| crystal | space group | theory | remark | result |
|---|---|---|---|---|
| Ce2Cl5F2 | Cmmm | r2SCAN+U | the magnetic order is undecided | largest local moment 0.52 Bohr magnetons; net magnetization 0.04 T; energy of the lowest non-ferromagnetic order relative to the ferromagnetic state 0.0 meV per magnetic atom |
| Cu2RuO5 | P-1 | DFT (r2SCAN) | - | largest local moment 0.94 Bohr magnetons; net magnetization 0.00 T |
| Cr2Se2IBr | Imm2 | r2SCAN+rVV10 | the magnetic order is undecided | largest local moment 2.98 Bohr magnetons; net magnetization 0.46 T; energy of the lowest non-ferromagnetic order relative to the ferromagnetic state 0.0 meV per magnetic atom |
| KTiS2 | R-3m | hybrid DFT (HSE06) | - | largest local moment 0.82 Bohr magnetons; net magnetization 0.00 T; energy of the lowest non-ferromagnetic order relative to the ferromagnetic state -1 meV per magnetic atom |
| TiVMn3Sn | P3m1 | DFT (r2SCAN) | - | largest local moment 3.28 Bohr magnetons; net magnetization 0.69 T; magnitude of the spin polarization at the Fermi level 25 % |
| BaZrNbSe5 | P-6 | DFT (r2SCAN) | - | largest local moment 0.61 Bohr magnetons; net magnetization 0.05 T; magnitude of the spin polarization at the Fermi level 89 %; energy of the lowest non-ferromagnetic order relative to the ferromagnetic state 7 meV per magnetic atom |
| Y2GaP3 | P3m1 | r2SCAN+rVV10 | the magnetic order is undecided | largest local moment 0.14 Bohr magnetons; net magnetization 0.00 T; magnitude of the spin polarization at the Fermi level 10 % |
| CoV3W2Te12 | P3m1 | DFT (r2SCAN) | the magnetic order is undecided | largest local moment 1.29 Bohr magnetons; net magnetization 0.08 T; magnitude of the spin polarization at the Fermi level 40 %; energy of the lowest non-ferromagnetic order relative to the ferromagnetic state 0.0 meV per magnetic atom |